Compound  Symmetry  System  Method  Remark  Result
triclinic MoN16Pt7  No. 2  distant dopant pair  r2SCAN  -  minimum distance between the two molybdenum atoms 4.845 Å
monoclinic CdPb3SSe3  No. 8  -  HSE06  -  calculated E_gap 1.24 eV
tetragonal BIr4Mg2Sc2  No. 139  -  LDA  doubtful: it includes the strain energy of another functional's geometry  formation energy from the elements -0.67 eV atom⁻¹
tetragonal MnPd9Sc2  No. 123  hafnium at the scandium position, substitution level 1/4  HSE06  -  substitution energy E_sub -0.28 eV
tetragonal GaPd4Y5  No. 123  neutral yttrium monovacancy (site 1 of 3), supercell size: 40 atoms, reference: pure elements  PBEsol  -  E_form 2.51 eV
tetragonal AgBiLa2  No. 123  neutral lanthanum interstitial, 32-atom supercell  OFR2  -  N(E) within ~0.4 eV of EF 0.921 states/eV per atom
rhombohedral Ca2O6PbZr  No. 146  selenium at the oxygen position (site 1 of 2), substitution level 1/24  PBEsol  -  substitution energy E_sub 4.42 eV
hexagonal AsAu2PSr2  No. 187  (11-20) face, 4.4-Å-thick slab  PBEsol  -  calculated E_gap 0.72 eV
orthorhombic Co4NiPt  No. 25  (110) face, 8.2-Å-thick slab  HSE06  -  magnetic moment per atom 1.56 μ_B/atom
orthorhombic Br2CaClNa  No. 63  -  HISS  -  calculated width of the largest electronic gap close to EF 6.051 eV; calculated E_LUMO − E_HOMO 6.051 eV
trigonal Cd2P2Ra  No. 164  (11-20) face, 11.0-Å-thick slab  HSE06  -  calculated minimum direct band gap 1.076 eV
tetragonal CaCl3Rb  No. 140  (100) face, 7.4-Å-thick slab  r2SCAN  -  mean NN distance 2.778 Å; slab thickness between the outermost nuclei 6.505 Å; minimum interatomic distance 2.590 Å
monoclinic AgGa2IS3  No. 8  phosphorus at the sulfur position (next to 2 Ag and 2 Ga), substitution level 1/15  PBEsol  doubtful: it relaxed to a cell whose proportions differ from the given one's by over 8%  calculated width of the largest electronic gap close to EF 0.577 eV; calculated E_LUMO − E_HOMO 0.048 eV
monoclinic Al5As2Sb3  No. 8  phosphorus at the arsenic position (site 1 of 2), substitution level 1/6  LDA  -  calculated width of the largest electronic gap close to EF 0.997 eV; calculated E_LUMO − E_HOMO 0.997 eV
RuAl2  Fddd  Ca substituting for Ru, 1 in 8  N12-SX  doubtful  net spin magnetic moment per cell 0.000 Bohr magnetons
rhombohedral Mn2O6SnZn  No. 146  neutral manganese monovacancy (site 1 of 2), 40-atom supercell  r2SCAN  -  average outward displacement of the defect's nearest neighbors 0.236 Å; maximum host-atom displacement 0.273 Å